r2SCAN+rVV10 with HSE06 band edges predicts that Fm-3m CaF2(110) on Fm-3m KF(100) has a valence band offset of CaF2 with respect to KF of 0.143 eV and a conduction band offset of CaF2 with respect to KF of 1.24 eV.